Computed values

ordered Mg0.25Cd0.75O [Pmmm, orthorhombic] by r2SCAN shifted to the HSE06 gap -> index of refraction for a-polarized light (589 nm) 2.20, refractive index n along [010] at λ = 589 nm 2.26, refractive index n_c at 589 nm 2.26
cobalt(II) fluoride (CoF2) [Pnma, orthorhombic] by r2SCAN+U -> elastic constant C44 31.5 GPa, elastic constant C55 15.1 GPa, elastic constant C66 36.6 GPa
AgTaO3 [P4/mbm] by HSE06 hybrid DFT -> theoretical minimum direct band gap 3.19 eV, theoretical band gap with SOC 3.13 eV, theoretical minimum direct band gap with spin-orbit coupling 3.13 eV
B2NbNi2 [I4/mmm, tetragonal] by r2SCAN meta-GGA -> d ln M/d ln V 3.82, modulus of hydrostatic compression 284 GPa
Na2PaS4Sc [P2/m, monoclinic] by r2SCAN meta-GGA -> scandium 3d occupation number per atom 1.7, protactinium 6d occupation number per atom 2.6, protactinium 5f occupation number per atom 1.8, E_F-referenced center of mass of the occupied Pa 5f partial DOS -1.50 eV, sulfur 3p occupation number per atom 4.8, E_F-referenced center of mass of the occupied S 3p partial DOS -4.18 eV
CdLi3Si [Cmcm, orthorhombic] by r2SCAN meta-GGA -> cadmium 4d occupation number per atom 10, E_F-referenced center of mass of the occupied Cd 4d partial DOS -9.16 eV, silicon 3p occupation number per atom 4.1, E_F-referenced center of mass of the occupied Si 3p partial DOS -1.92 eV
AuPuRbTe3 [Cmcm, orthorhombic] by HSE06 hybrid DFT -> theoretical electronic band gap 0.00 eV
Ag3La4Ni2 [P2/m, monoclinic] by r2SCAN meta-GGA -> ε_1 at 633 nm -4.3, imaginary part of the dielectric function at 633 nm 15
Y2Ge2O7 [P-1] by r2SCAN meta-GGA -> formation energy from the elements -2.82 eV/atom
Cu2GaPt [P4/mmm, tetragonal] by r2SCAN meta-GGA -> imaginary part of the dielectric constant due to interband transitions at 0.5 eV 32, imaginary part of the dielectric constant due to interband transitions at 0.75 eV 43, imaginary part of the dielectric constant due to interband transitions at 1 eV 32, imaginary part of the dielectric constant due to interband transitions at 1.25 eV 20, imaginary part of the dielectric constant due to interband transitions at 1.5 eV 15, imaginary part of the dielectric constant due to interband transitions at 2 eV 13
Sc3Ru3Ge2P [P-62m] by r2SCAN meta-GGA -> magnitude of e²qQ/h at the Ru site 79.7 MHz, highest Ru NQR frequency 23.0 MHz, electric field gradient (EFG) V_zz at germanium nuclei 2.64 ×10²¹ V/m², Ge quadrupolar asymmetry parameter η_Q 0.00, magnitude of e²qQ/h at the Ge site 12.5 MHz, highest Ge NQR frequency 2.09 MHz
InMgY3 [Cmcm, orthorhombic] by r2SCAN meta-GGA -> cell volume per atom 28.2 Å³/atom
Ge3O8Sr2 [C2/m, monoclinic] by r2SCAN meta-GGA -> electron effective mass 0.38 m_e
Ga2Pt8Sb [C2/m, monoclinic] by r2SCAN meta-GGA -> CIELAB lightness L* 79, CIELAB a* 1, b* 4, C* 4
AlNbO8Sr4 [P2_1/c, monoclinic] by r2SCAN meta-GGA -> energy separation between the two highest valence bands 0.00 eV
Br6Cd2Mn [P-31m, trigonal] by r2SCAN+U+rVV10 -> electron effective mass 0.33 m_e
Cu2H3KO10S2 [C2/m, monoclinic] by HSE06 hybrid DFT -> theoretical electronic band gap 4.17 eV
CaF8Li2Mo [I-4, tetragonal] by r2SCAN+U -> electron effective mass m_n* (density of states) 12 m_e, effective density of states for electrons at T = 300 K 9.9e+20 cm^-3, energy distance to the next-lowest conduction band with the same spin orientation 0.05 eV, energy offset to the CBM of the other spin channel 0.20 eV, hole effective mass m_h* 7.3 m_e, valence band DOS mass 4.4 m_e
ordered YPd2Sn0.5Ge1.5 [P-4m2, tetragonal] by r2SCAN meta-GGA -> Drude plasma energy ħΩ_p 5.05 eV, rms electron group velocity at E_F 5.99 ×10⁵ m/s, interconnect figure of merit ρλ 12.2 ×10⁻¹⁶ Ω m², min. plasma freq. 4.63 eV, highest plasma frequency ω_p in any direction 5.24 eV, ρ × λ (best axis) 11.0 ×10⁻¹⁶ Ω m²
MnZn2Ga [I4/mmm] by r2SCAN meta-GGA -> electric field gradient (EFG) V_zz at manganese nuclei -0.35 ×10²¹ V/m², Mn quadrupolar asymmetry parameter η_Q 0.00, magnitude of e²qQ/h at the Mn site 2.82 MHz, highest Mn NQR frequency 0.847 MHz, electric field gradient (EFG) V_zz at zinc nuclei -0.75 ×10²¹ V/m², Zn quadrupolar asymmetry parameter η_Q 0.00
Cl6CsScTl2 [R-3, rhombohedral] by HSE06 hybrid DFT -> theoretical minimum direct band gap 4.96 eV, theoretical band gap with SOC 4.74 eV, theoretical minimum direct band gap with spin-orbit coupling 4.74 eV
Au2BPd8 [Imm2, orthorhombic] by r2SCAN meta-GGA -> interband ε_2 averaged over 800–2500 nm 46
Cm3Re2O10 [C2/m] by HSE06 hybrid DFT -> theoretical minimum direct band gap 1.36 eV
ErLi2Se4Y [P2/m, monoclinic] by r2SCAN meta-GGA -> energy separation between the two highest valence bands 0.03 eV